Relaxed structures from a DFT study of the reaction O-Ta(NMe2)4* + H2O → O-Ta(NMe2)3(OH)* + HNMe2 (co-reactant's ligand exchange; following O-H* + Ta(NMe2)5 → O-Ta(NMe2)4* + HNMe2; the grafted Ta is bonded to one O and one OH of the surface) on hydroxylated monoclinic HfO2(-111), with 2.3 terminal OH and 2.3 bridging OH per nm²

They can include metastable forms and reference structures, such as a clean host or a free molecule. Learned potentials proposed many of the starting structures, and made any amorphous part.

A slab (C8H35Hf36N4O78Ta), relaxed in r2SCAN+rVV10 with the first 45 atoms held:
162
Lattice="11.8704 0 0 -4.9449 11.0328 0 0 0 27.5" pbc="T T F"
H 5.751 0.775 6.004
H 0.148 4.439 6
H 6.411 8.122 6.001
O 6.536 0.742 6.556
O 0.933 4.409 6.553
O 7.196 8.091 6.554
H 7.313 2.317 6.789
H 1.708 5.995 6.787
H -3.897 9.674 6.787
O 7.827 3.063 7.194
O 2.221 6.74 7.193
O -3.384 10.418 7.194
O 10.59 0.437 7.717
O 4.985 4.115 7.717
O -0.62 7.793 7.717
O 4.18 0.523 7.891
O -1.425 4.201 7.891
O 4.84 7.878 7.891
O 1.743 1.992 8.309
Hf 9.5 2.307 8.263
O 8.008 5.67 8.308
Hf 3.895 5.984 8.263
O 2.403 9.348 8.307
Hf -1.71 9.662 8.263
Hf 6.26 0.164 8.485
O 8.253 0.694 8.528
Hf 3.756 2.563 8.468
Hf 0.655 3.841 8.484
O 2.648 4.372 8.528
Hf -1.849 6.241 8.467
Hf 6.92 7.519 8.484
O -2.957 8.05 8.527
Hf 4.416 9.918 8.467
Hf 0.508 0.409 8.787
Hf 6.774 4.087 8.787
Hf 1.168 7.764 8.787
O 5.817 2.115 9.188
O 0.213 5.793 9.187
O 6.478 9.47 9.187
O -0.555 2.245 9.378
O 5.71 5.923 9.378
O 0.105 9.6 9.378
O 8.502 3.201 9.728
O 2.897 6.879 9.728
O -2.708 10.556 9.728
O 3.699 2.759 10.435
O -1.91 6.446 10.433
O 4.361 10.113 10.432
O 6.611 0.16 10.795
O 1.005 3.82 10.784
O 7.275 7.502 10.788
O 0.204 0.297 10.937
O 6.473 3.974 10.938
O 0.86 7.659 10.945
Hf 5.488 1.976 11.294
Hf -0.114 5.658 11.29
Hf 6.158 9.33 11.293
Hf -0.273 2.273 11.537
Hf 5.996 5.953 11.544
O 4.224 0.415 11.62
O -1.384 4.091 11.611
O 4.89 7.767 11.629
Hf 0.388 9.642 11.6
O 9.614 1.684 11.667
Hf 8.513 3.501 11.748
O 4.019 5.356 11.663
Hf 2.902 7.173 11.747
O -1.581 9.032 11.695
Hf -2.687 10.844 11.764
Hf 8.363 0.113 11.971
Hf 2.754 3.801 11.975
Hf -2.85 7.469 11.987
O 2.436 9.152 12.335
O 1.764 1.787 12.351
O 8.035 5.471 12.357
O 7.226 1.956 12.535
O 1.624 5.63 12.487
O -3.968 9.305 12.508
O 4.565 3.011 12.848
O -1.063 6.67 12.845
O 5.226 10.374 12.83
O -0.304 2.525 13.569
O 5.977 6.175 13.578
O 0.393 9.922 13.632
O 8.798 3.52 13.915
O 3.191 7.172 13.905
O -2.392 10.871 13.965
O 2.412 3.681 14.051
O -3.185 7.327 14.086
O 3.104 11.023 14.058
Hf 1.454 1.67 14.481
Hf 7.731 5.353 14.518
Hf 2.107 9.028 14.484
O 6.265 8.737 14.711
O 5.607 1.4 14.847
Hf 7.586 1.907 14.754
Hf 4.49 3.234 14.803
O -0.017 5.06 14.754
Hf 1.979 5.598 14.789
Hf -1.119 6.883 14.806
Hf -3.606 9.28 14.801
Hf 5.16 10.554 14.789
O 0.236 0.088 15.015
Hf -1.267 3.465 15.035
Hf 5.002 7.149 15.019
O 0.895 7.423 14.975
O 6.529 3.754 15.056
Hf -0.6 10.871 15.24
O 9.64 1.584 15.435
O 4.054 5.24 15.417
O -1.557 8.896 15.428
O 3.228 1.726 15.469
O 3.94 9.008 15.478
O -2.35 5.332 15.583
O 0.412 2.707 16.097
O 6.675 6.391 16.096
O 1.213 9.953 16.109
H 0.931 3.456 16.488
H 7.184 7.155 16.485
O 1.719 5.029 16.744
O 7.911 8.688 16.731
O 7.445 1.154 16.761
H 8.345 1.294 17.087
H 2.552 4.951 17.218
H -0.309 8.292 17.208
H -3.184 8.643 17.295
H 5.112 2.322 17.425
N 4.447 0.31 17.541
H 3.358 2.131 17.698
H 4.887 8.398 17.671
C 4.345 1.723 17.931
H 0.59 6.947 17.941
H 3.216 7.824 17.917
Ta 1.636 10.54 17.945
H 5.413 10.74 17.893
H 2.372 0.07 17.957
H -1.613 9.614 18.04
C 0.067 7.891 18.146
H 7.054 2.734 18.345
C 3.989 8.492 18.302
N 3.526 9.866 18.344
C -1.6 10.678 18.251
C 4.646 10.72 18.689
H -0.783 7.663 18.805
N 0.973 8.842 18.781
H 9.267 0.712 18.878
H 4.516 1.831 19.008
H 4.289 8.144 19.302
H -1.506 10.804 19.339
N 6.793 0.919 19.387
C 7.073 2.341 19.357
H 5.162 10.36 19.59
H 8.064 2.547 19.792
H 1.732 7.199 19.853
H 6.346 2.902 19.96
C 1.451 8.246 20.02
H 2.322 8.773 20.405
C 6.799 0.482 20.775
H 0.665 8.252 20.787
H 1.485 10.499 20.885
H 7.809 0.534 21.209
H 6.147 1.126 21.381

A slab (C8H35Hf36N4O78Ta), relaxed in r2SCAN+rVV10 with the first 45 atoms held:
162
Lattice="11.8704 0 0 -4.9449 11.0328 0 0 0 27.5" pbc="T T F"
H 5.751 0.775 6.004
H 0.148 4.439 6
H 6.411 8.122 6.001
O 6.536 0.742 6.556
O 0.933 4.409 6.553
O 7.196 8.091 6.554
H 7.313 2.317 6.789
H 1.708 5.995 6.787
H -3.897 9.674 6.787
O 7.827 3.063 7.194
O 2.221 6.74 7.193
O -3.384 10.418 7.194
O 10.59 0.437 7.717
O 4.985 4.115 7.717
O -0.62 7.793 7.717
O 4.18 0.523 7.891
O -1.425 4.201 7.891
O 4.84 7.878 7.891
O 1.743 1.992 8.309
Hf 9.5 2.307 8.263
O 8.008 5.67 8.308
Hf 3.895 5.984 8.263
O 2.403 9.348 8.307
Hf -1.71 9.662 8.263
Hf 6.26 0.164 8.485
O 8.253 0.694 8.528
Hf 3.756 2.563 8.468
Hf 0.655 3.841 8.484
O 2.648 4.372 8.528
Hf -1.849 6.241 8.467
Hf 6.92 7.519 8.484
O -2.957 8.05 8.527
Hf 4.416 9.918 8.467
Hf 0.508 0.409 8.787
Hf 6.774 4.087 8.787
Hf 1.168 7.764 8.787
O 5.817 2.115 9.188
O 0.213 5.793 9.187
O 6.478 9.47 9.187
O -0.555 2.245 9.378
O 5.71 5.923 9.378
O 0.105 9.6 9.378
O 8.502 3.201 9.728
O 2.897 6.879 9.728
O -2.708 10.556 9.728
O 3.694 2.772 10.435
O -1.903 6.437 10.432
O 4.359 10.114 10.433
O 6.609 0.144 10.782
O 1.011 3.823 10.789
O 7.272 7.514 10.796
O 0.209 0.297 10.938
O 6.465 3.982 10.945
O 0.865 7.651 10.937
Hf 5.488 1.983 11.292
Hf -0.105 5.652 11.294
Hf 6.149 9.331 11.295
Hf -0.269 2.275 11.544
Hf 0.388 9.628 11.537
O 4.222 0.412 11.612
O -1.374 4.089 11.63
Hf 5.993 5.967 11.597
O 4.882 7.771 11.617
O 9.625 1.68 11.661
Hf 8.508 3.495 11.744
O 4.024 5.355 11.698
O -1.594 9.037 11.666
Hf -2.696 10.853 11.746
Hf 2.915 7.165 11.765
Hf 8.359 0.125 11.972
Hf 2.753 3.793 11.995
Hf -2.846 7.467 11.973
O 8.045 5.474 12.333
O 2.423 9.143 12.35
O 1.773 1.792 12.358
O 7.229 1.953 12.484
O 1.635 5.626 12.514
O -3.98 9.31 12.533
O 4.536 2.992 12.85
O -1.04 6.688 12.836
O 5.226 10.373 12.842
O -0.281 2.501 13.58
O 6.01 6.26 13.623
O 0.351 9.875 13.571
O 8.802 3.492 13.899
O -2.412 10.871 13.913
O 8.018 0.006 14.046
O 3.21 7.197 13.965
O 2.41 3.645 14.102
O -3.16 7.344 14.064
Hf 1.474 1.666 14.51
Hf 7.715 5.35 14.475
Hf 2.111 9.025 14.479
O 5.591 1.378 14.755
Hf 7.586 1.917 14.786
Hf 4.483 3.207 14.813
O 0.007 5.063 14.757
Hf 2.022 5.604 14.823
Hf -1.106 6.878 14.795
O 6.267 8.752 14.809
Hf -3.624 9.262 14.76
Hf 5.152 10.589 14.798
Hf -1.265 3.471 15.015
O 6.507 3.743 14.96
O 0.896 7.443 15.023
Hf -0.606 10.819 15.038
O 0.265 0.075 15.055
Hf 5.011 7.199 15.23
O 9.665 1.564 15.416
O 4.074 5.206 15.386
O -1.583 8.941 15.448
O -2.327 5.32 15.471
O 3.887 9.085 15.454
O 3.254 1.644 15.584
O 0.424 2.708 16.108
O 6.796 6.25 16.111
O 1.073 10.062 16.101
H 0.975 3.421 16.497
H 1.591 10.813 16.487
O 7.321 1.36 16.74
O 1.8 5.151 16.796
O 8.038 8.538 16.783
H 8.151 1.294 17.222
H 6.124 4.11 17.187
H 0.999 5.449 17.237
H -2.988 8.75 17.197
H 5.919 9.817 17.324
H -0.952 6.478 17.434
N 5.18 7.84 17.49
H 4.157 9.697 17.618
H -1.8 4.217 17.699
H 3.072 7.732 17.714
H 3.898 6.173 17.844
C 5.133 9.258 17.847
Ta 7.169 6.857 17.945
H 8.339 3.978 17.994
C 3.98 7.231 18.087
H 4.657 4.09 18.196
C 5.755 4.159 18.209
N 9.003 5.972 18.194
C 9.212 4.549 18.313
C -1.615 6.664 18.31
H -1.741 7.744 18.398
H -4.346 10.07 18.63
H 6.138 3.286 18.752
N 6.185 5.392 18.855
H 5.31 9.39 18.921
H -1.037 6.325 19.183
H 3.973 7.34 19.18
H 9.456 4.257 19.347
N 7.621 8.137 19.464
C -4.057 9.571 19.549
H -2.998 9.805 19.747
C 5.717 5.409 20.231
H 4.644 5.182 20.264
H 7.237 10.008 20.376
H 8.143 6.439 20.624
H 5.867 6.383 20.692
C 8.16 7.527 20.676
H 6.232 4.648 20.833
H -2.668 7.838 20.833
H 7.59 7.838 21.562

A slab (C8H35Hf36N4O78Ta), relaxed in r2SCAN+rVV10 with the first 45 atoms held:
162
Lattice="11.8704 0 0 -4.9449 11.0328 0 0 0 27.5" pbc="T T F"
H 5.751 0.775 6.004
H 0.148 4.439 6
H 6.411 8.122 6.001
O 6.536 0.742 6.556
O 0.933 4.409 6.553
O 7.196 8.091 6.554
H 7.313 2.317 6.789
H 1.708 5.995 6.787
H -3.897 9.674 6.787
O 7.827 3.063 7.194
O 2.221 6.74 7.193
O -3.384 10.418 7.194
O 10.59 0.437 7.717
O 4.985 4.115 7.717
O -0.62 7.793 7.717
O 4.18 0.523 7.891
O -1.425 4.201 7.891
O 4.84 7.878 7.891
O 1.743 1.992 8.309
Hf 9.5 2.307 8.263
O 8.008 5.67 8.308
Hf 3.895 5.984 8.263
O 2.403 9.348 8.307
Hf -1.71 9.662 8.263
Hf 6.26 0.164 8.485
O 8.253 0.694 8.528
Hf 3.756 2.563 8.468
Hf 0.655 3.841 8.484
O 2.648 4.372 8.528
Hf -1.849 6.241 8.467
Hf 6.92 7.519 8.484
O -2.957 8.05 8.527
Hf 4.416 9.918 8.467
Hf 0.508 0.409 8.787
Hf 6.774 4.087 8.787
Hf 1.168 7.764 8.787
O 5.817 2.116 9.188
O 0.213 5.793 9.187
O 6.478 9.47 9.187
O -0.556 2.245 9.378
O 5.71 5.923 9.378
O 0.104 9.6 9.378
O 8.502 3.201 9.728
O 2.897 6.879 9.728
O -2.708 10.556 9.728
O 3.693 2.775 10.432
O -1.898 6.457 10.443
O 4.36 10.101 10.432
O 6.612 0.136 10.773
O 1.003 3.842 10.792
O 7.281 7.515 10.814
O 0.211 0.296 10.937
O 6.464 3.981 10.945
O 0.862 7.65 10.945
Hf 5.487 1.984 11.288
Hf -0.127 5.67 11.331
Hf 6.155 9.324 11.29
Hf -0.269 2.282 11.531
Hf 0.393 9.625 11.539
O 4.223 0.416 11.598
O 9.624 1.667 11.649
O -1.385 4.086 11.616
Hf 5.996 5.969 11.596
O 4.886 7.769 11.626
Hf 8.507 3.479 11.738
O 4.022 5.361 11.691
O -1.587 9.043 11.692
Hf -2.69 10.872 11.732
Hf 2.915 7.165 11.768
Hf 8.357 0.112 11.965
Hf 2.749 3.804 11.985
Hf -2.815 7.453 12.016
O 1.77 1.815 12.335
O 8.045 5.465 12.33
O 2.432 9.133 12.357
O 7.222 1.931 12.48
O 1.631 5.637 12.53
O -3.965 9.317 12.536
O 4.539 3.005 12.842
O 5.227 10.367 12.832
O -1.074 6.652 12.911
O -0.275 2.522 13.564
O 5.994 6.229 13.635
O 0.396 9.918 13.558
O 8.792 3.44 13.864
O -2.421 10.942 13.885
O 3.214 7.199 13.989
O 3.085 11.021 14.05
O 2.419 3.668 14.091
O -3.195 7.324 14.124
Hf 7.724 5.304 14.441
Hf 1.473 1.703 14.504
Hf 2.108 9.017 14.503
O 5.59 1.397 14.727
Hf -3.595 9.321 14.679
Hf 7.582 1.903 14.774
Hf 4.486 3.223 14.804
O -0.004 5.071 14.83
Hf 1.985 5.617 14.829
O 6.267 8.763 14.79
Hf 5.143 10.579 14.784
O 0.254 0.098 15.032
Hf -1.266 3.444 15.017
O 6.507 3.74 14.996
Hf -1.178 6.871 14.971
Hf -0.601 10.843 15.006
O 0.876 7.454 15.059
Hf 5.042 7.197 15.232
O -1.591 8.984 15.267
O 9.659 1.552 15.429
O 4.089 5.223 15.443
O 9.496 5.191 15.462
O 3.895 9.076 15.519
O 3.261 1.673 15.58
O 0.413 2.7 16.108
O 6.95 6.315 16.101
O 1.044 10.072 16.096
H 0.929 3.452 16.5
H 1.57 10.828 16.481
O 7.309 1.281 16.715
O 1.756 4.994 16.766
O -3.864 9 16.826
H 7.355 9.645 17.124
H 8.14 1.185 17.189
H 2.594 4.912 17.23
H 6.512 4.321 17.274
N -2.012 7.065 17.401
N 5.4 7.67 17.519
H 5.55 9.793 17.503
H -0.319 5.758 17.574
H -1.66 9.146 17.625
H -1.901 4.962 17.74
Ta 7.67 7.122 17.714
H -0.205 8.159 17.681
H 4.804 5.676 17.93
H 3.956 9.183 17.908
C -1.341 5.867 17.964
H 3.494 6.869 18.039
C -1.26 8.202 17.977
C 5.025 8.985 18.034
H 7.797 3.412 18.072
C 7.017 4.168 18.222
C 4.562 6.693 18.242
N 7.595 5.407 18.728
H -3.156 9.849 18.905
H 6.309 3.751 18.95
H -1.245 5.952 19.053
H -1.304 8.178 19.075
H 5.275 9.086 19.095
H 4.692 6.763 19.329
N 7.63 8.126 19.5
C -3.784 9.495 19.715
H 7.236 10.186 19.83
H 8.979 4.321 19.874
C 8.238 5.118 20.002
H 8.74 5.996 20.4
H 6.423 6.757 20.565
H -3.201 9.556 20.643
H 7.503 4.76 20.733
C 6.869 7.741 20.678
H 6.062 8.458 20.888
H 7.514 7.731 21.568

A slab (C8H37Hf36N4O79Ta), relaxed in r2SCAN+rVV10 with the first 45 atoms held:
165
Lattice="11.8704 0 0 -4.9449 11.0328 0 0 0 27.5" pbc="T T F"
H 5.751 0.775 6.004
H 0.148 4.439 6
H 6.411 8.122 6.001
O 6.536 0.742 6.556
O 0.933 4.409 6.553
O 7.196 8.091 6.554
H 7.313 2.317 6.789
H 1.708 5.995 6.787
H -3.897 9.674 6.787
O 7.827 3.063 7.194
O 2.221 6.74 7.193
O -3.384 10.418 7.194
O 10.59 0.437 7.717
O 4.985 4.115 7.717
O -0.62 7.793 7.717
O 4.18 0.523 7.891
O -1.425 4.201 7.891
O 4.84 7.878 7.891
O 1.743 1.992 8.309
Hf 9.5 2.307 8.263
O 8.008 5.67 8.308
Hf 3.895 5.984 8.263
O 2.403 9.348 8.307
Hf -1.71 9.662 8.263
Hf 6.26 0.164 8.485
O 8.253 0.694 8.528
Hf 3.756 2.563 8.468
Hf 0.655 3.841 8.484
O 2.648 4.372 8.528
Hf -1.849 6.241 8.467
Hf 6.92 7.519 8.484
O -2.957 8.05 8.527
Hf 4.416 9.918 8.467
Hf 0.508 0.409 8.787
Hf 6.774 4.087 8.787
Hf 1.168 7.764 8.787
O 5.817 2.115 9.188
O 0.213 5.793 9.187
O 6.478 9.47 9.187
O -0.555 2.245 9.378
O 5.71 5.923 9.378
O 0.105 9.6 9.378
O 8.502 3.201 9.728
O 2.897 6.879 9.728
O -2.708 10.556 9.728
O 3.698 2.776 10.432
O -1.909 6.441 10.434
O 4.367 10.116 10.433
O 6.61 0.151 10.776
O 1.006 3.824 10.793
O 7.281 7.514 10.805
O 0.211 0.293 10.942
O 6.466 3.985 10.945
O 0.862 7.652 10.939
Hf 5.489 1.982 11.291
Hf -0.125 5.664 11.311
Hf 6.159 9.329 11.298
Hf -0.268 2.278 11.544
Hf 0.384 9.633 11.528
O 4.213 0.418 11.589
O -1.379 4.085 11.629
Hf 5.998 5.969 11.598
O 4.888 7.771 11.608
O 9.624 1.682 11.659
Hf 8.504 3.497 11.746
O 4.028 5.353 11.694
O -1.591 9.038 11.678
Hf -2.7 10.85 11.75
Hf 2.923 7.168 11.752
Hf 8.364 0.131 11.962
Hf 2.755 3.787 11.98
Hf -2.83 7.459 12.003
O 8.037 5.472 12.349
O 2.428 9.152 12.322
O 1.771 1.793 12.357
O 7.224 1.955 12.486
O 1.644 5.625 12.504
O -3.977 9.302 12.557
O 5.229 10.37 12.847
O 4.535 2.985 12.855
O -1.063 6.662 12.855
O 0.368 9.946 13.549
O -0.288 2.494 13.583
O 6.001 6.252 13.637
O 8.789 3.49 13.902
O 3.252 7.197 13.927
O -2.42 10.886 13.916
O 8.021 0.017 14.036
O 2.408 3.653 14.088
O -3.163 7.332 14.105
Hf 2.12 9.044 14.426
Hf 1.463 1.672 14.511
Hf 7.714 5.343 14.489
O 0.001 5.058 14.744
Hf 2.002 5.626 14.729
O 5.584 1.391 14.784
Hf 7.58 1.913 14.793
Hf 4.476 3.216 14.816
O 0.909 7.466 14.801
O 6.27 8.749 14.836
Hf -3.626 9.256 14.794
Hf 5.153 10.594 14.802
Hf -1.131 6.871 14.885
Hf -1.275 3.474 15.021
O 6.494 3.745 14.974
Hf -0.619 10.834 15.022
O 0.269 0.074 15.079
Hf 4.999 7.202 15.221
O 9.66 1.563 15.419
O 4.008 5.226 15.437
O -1.585 8.976 15.446
O 3.88 9.085 15.428
O -2.345 5.287 15.507
O 3.244 1.666 15.586
O 0.408 2.716 16.115
O 6.755 6.207 16.142
O 1.047 10.006 16.1
H 0.901 3.463 16.511
H 1.572 10.747 16.499
O 7.319 1.313 16.736
O 1.582 5.292 16.761
O 8.062 8.42 16.801
O -0.389 7 17.042
H 0.025 7.877 17.031
H 0.379 6.347 17.095
H 8.146 1.269 17.225
H 5.885 4.055 17.204
H -2.929 8.513 17.19
H 2.362 5.289 17.322
H 6.071 9.788 17.267
H 7.95 3.967 17.401
N 5.132 7.901 17.483
H 4.294 9.858 17.514
H 3.009 7.931 17.565
H 9.686 3.913 17.774
C 5.219 9.332 17.781
H 3.781 6.367 17.968
Ta 7.047 6.768 17.987
H 4.347 4.058 18.097
C 8.699 4.25 18.141
C 3.867 7.448 18.061
C 5.443 4.144 18.195
N 8.706 5.671 18.404
H -4.066 9.95 18.566
H 5.78 3.287 18.794
N 5.808 5.405 18.814
H -1.117 5.589 18.871
H 5.379 9.49 18.855
H 8.492 3.671 19.055
H 3.791 7.696 19.13
C -2.054 5.978 19.282
H -1.938 7.052 19.41
N 7.513 8.07 19.464
C -3.961 9.461 19.53
H -2.913 9.548 19.854
H 4.106 5.271 20.045
C 5.179 5.501 20.116
H -2.19 5.515 20.273
H 7.306 10.012 20.264
H 5.27 6.501 20.536
H 5.614 4.786 20.83
H 7.501 6.407 20.781
C 7.615 7.49 20.8
H -3.275 7.71 21.24
H 6.851 7.906 21.472

A slab (C8H37Hf36N4O79Ta), relaxed in r2SCAN+rVV10 with the first 45 atoms held:
165
Lattice="11.8704 0 0 -4.9449 11.0328 0 0 0 27.5" pbc="T T F"
H 5.751 0.775 6.004
H 0.148 4.439 6
H 6.411 8.122 6.001
O 6.536 0.742 6.556
O 0.933 4.409 6.553
O 7.196 8.091 6.554
H 7.313 2.317 6.789
H 1.708 5.995 6.787
H -3.897 9.674 6.787
O 7.827 3.063 7.194
O 2.221 6.74 7.193
O -3.384 10.418 7.194
O 10.59 0.437 7.717
O 4.985 4.115 7.717
O -0.62 7.793 7.717
O 4.18 0.523 7.891
O -1.425 4.201 7.891
O 4.84 7.878 7.891
O 1.743 1.992 8.309
Hf 9.5 2.307 8.263
O 8.008 5.67 8.308
Hf 3.895 5.984 8.263
O 2.403 9.348 8.307
Hf -1.71 9.662 8.263
Hf 6.26 0.164 8.485
O 8.253 0.694 8.528
Hf 3.756 2.563 8.468
Hf 0.655 3.841 8.484
O 2.648 4.372 8.528
Hf -1.849 6.241 8.467
Hf 6.92 7.519 8.484
O -2.957 8.05 8.527
Hf 4.416 9.918 8.467
Hf 0.508 0.409 8.787
Hf 6.774 4.087 8.787
Hf 1.168 7.764 8.787
O 5.817 2.115 9.188
O 0.213 5.793 9.187
O 6.478 9.47 9.187
O -0.555 2.245 9.378
O 5.71 5.923 9.378
O 0.105 9.6 9.378
O 8.502 3.201 9.728
O 2.897 6.879 9.728
O -2.708 10.556 9.728
O 3.701 2.768 10.431
O -1.898 6.45 10.434
O 4.354 10.113 10.435
O 6.619 0.139 10.789
O 1.008 3.837 10.783
O 7.268 7.514 10.803
O 0.204 0.295 10.938
O 6.469 3.981 10.95
O 0.866 7.652 10.939
Hf 5.497 1.976 11.292
Hf -0.11 5.658 11.297
Hf 6.138 9.339 11.307
Hf -0.273 2.279 11.529
Hf 0.395 9.628 11.544
O 4.229 0.411 11.605
O -1.387 4.097 11.6
Hf 5.992 5.97 11.607
O 4.882 7.764 11.624
O 9.624 1.679 11.678
Hf 8.504 3.498 11.743
O 4.022 5.358 11.693
O -1.589 9.037 11.668
Hf -2.691 10.856 11.737
Hf 2.917 7.17 11.769
Hf 8.375 0.106 11.996
Hf 2.757 3.798 11.974
Hf -2.845 7.469 11.973
O 1.777 1.799 12.323
O 8.038 5.485 12.336
O 2.423 9.136 12.368
O 7.232 1.941 12.504
O 1.634 5.635 12.517
O -3.973 9.309 12.526
O 4.545 2.997 12.839
O -1.051 6.685 12.856
O 5.201 10.334 12.859
O -0.257 2.578 13.541
O 0.357 9.863 13.581
O 5.985 6.225 13.654
O 8.778 3.523 13.885
O -2.38 10.893 13.883
O 3.21 7.197 13.986
O 2.417 3.653 14.065
O -3.175 7.347 14.072
O 3.071 11.012 14.085
Hf 1.48 1.692 14.46
Hf 7.709 5.365 14.476
Hf 2.118 9.014 14.511
O 5.582 1.382 14.747
O -0.005 5.074 14.745
Hf -3.638 9.295 14.708
O 0.259 0.109 14.823
Hf 7.576 1.926 14.772
Hf 4.482 3.21 14.8
Hf 1.992 5.597 14.799
Hf -1.128 6.879 14.822
O 6.251 8.752 14.847
Hf 5.117 10.583 14.868
Hf -1.278 3.481 14.982
O 6.499 3.756 15.009
Hf -0.609 10.821 15.03
O 0.882 7.442 15.053
Hf 5.003 7.182 15.284
O 9.643 1.614 15.364
O 4.051 5.197 15.405
O -1.64 8.955 15.428
O -2.336 5.305 15.504
O 3.243 1.66 15.579
O 3.883 9.047 15.553
O 0.356 2.643 16.099
O 6.932 6.385 16.135
O 1.047 10.052 16.112
H 0.881 3.399 16.488
H 1.577 10.807 16.489
O 7.33 1.28 16.71
O 1.673 4.896 16.708
O -4.03 8.996 16.86
H 11.185 0.698 16.969
H 7.547 4.115 17.114
H 6.602 10.216 17.122
O 5.841 10.849 17.056
H 8.157 1.171 17.188
H 2.487 4.777 17.204
H -3.226 9.267 17.322
N 5.012 7.284 17.611
H 4.887 5.153 17.745
H -0.746 8.247 17.666
H -0.703 5.749 17.845
Ta 7.408 7.031 17.934
H 4.457 9.324 17.897
H 9.642 4.877 17.994
H 3.126 8.187 17.989
H 3.388 6.035 18.119
N -2.419 6.981 18.089
H 6.336 3.458 18.208
C 7.29 3.999 18.161
C 4.481 6.043 18.218
C 4.186 8.332 18.236
C -1.683 5.747 18.346
C -1.528 8.089 18.417
H -2.063 9.035 18.546
H 8.04 3.356 18.641
N 7.208 5.281 18.835
H 5.963 9.763 19.097
H 4.692 6.011 19.294
H 4.274 8.285 19.329
H -1.485 5.627 19.424
H -1.028 7.897 19.377
N 7.288 8.198 19.591
C 6.628 9.452 19.889
H -4.494 10.246 20.038
C 6.954 5.047 20.248
H 6.123 4.338 20.356
H -3.088 7.008 20.526
H 7.828 4.602 20.741
C 8.206 7.915 20.693
H 6.682 5.965 20.76
H -2.964 8.748 20.838
H 6.045 9.388 20.819
H 7.651 7.798 21.634
